First-principles data

r2SCAN+SOC predicts that a Mo-on-Ti substitution (3-fold site) in Hf4Ti4C5 (R3m, rhombohedral) (25% Mo) has an electronic density of states near the Fermi level (within about 0.4 eV) of 0.335 states/eV per atom. HSE06 predicts that Ti4As3 (I-43d) has an electronic density of states near the Fermi level (within about 0.4 eV) of 0.607 states/eV per atom. r2SCAN+rVV10 predicts that Li substituting for Pt in 1T-PtSe2 (P-3m1) (1 in 9) has an electronic density of states near the Fermi level (within about 0.4 eV) of 0.287 states/eV per atom. GAM predicts that Ca2MgPd4Sb3 (P-4m2, tetragonal) has an electronic density of states near the Fermi level (within about 0.4 eV) of 0.482 states/eV per atom. HISS gives Pd5Sn (R32) an electronic density of states near the Fermi level (within about 0.4 eV) of 0.369 states/eV per atom. SCAN+rVV10 gives an Ir-on-Al substitution in NiAs-type aluminum phosphide (4.17% Ir) an electronic density of states near the Fermi level (within about 0.4 eV) of 0.127 states/eV per atom. r2SCAN predicts that Au substituting for Zn in MgAgZn2 (I4/mmm) (1 in 16) has an electronic density of states near the Fermi level (within about 0.4 eV) of 0.261 states/eV per atom. PBEsol predicts that a Si-on-Al substitution in Ti2AlN (P6_3/mmc, hexagonal) (1 in 8) has an electronic density of states near the Fermi level (within about 0.4 eV) of 0.433 states/eV per atom.